First-principles data

MACE-MPA-0 (machine-learned potential) gives Ga₄B₃As₇ (space group #146) a bulk modulus of 76 GPa.
SevenNet-l3i5 (machine-learned potential) predicts that Rh₂Ni₇ (space group #69) has a bulk modulus of 223 GPa.
HSE06 hybrid DFT predicts that TaPt6Sn (space group P4/mmm) (on the lattice of TaPt6Ga) has a bulk modulus of 307 GPa.
MACE-MPA-0 (machine-learned potential) predicts that LaScOS₂ (space group #129) has a bulk modulus of 80 GPa.
HSE06 hybrid DFT predicts that Rb3K2LiAs2 (space group R-3m) has a bulk modulus of 15 GPa.
PET-OMat-S (machine-learned potential) predicts that Hf₂Ir₃Ni₄ (space group #12) has a bulk modulus of 216 GPa.
DFT (PBEsol) gives Ru₃Cu (space group #25) a bulk modulus of 295 GPa.
PET-OMat-S (machine-learned potential) predicts that TaMnAl₂ (space group #123) (same cell size and shape as VMnAl₂) has a bulk modulus of 174 GPa.